DFT results

- Co$_3$Cr(PO$_4$)$_4$ [Pm, #6]: r2SCAN+U mean Bader charge (Co) 1.84 e, mean Bader charge (Cr) 1.98 e, mean Bader charge (P) 3.87 e, mean Bader charge (O) -1.44 e
- Nb3Rh3Ir2 [Pmmm]: DFT-r2SCAN interband ε2 (3 eV) 29, interband ε2 (5 eV) 12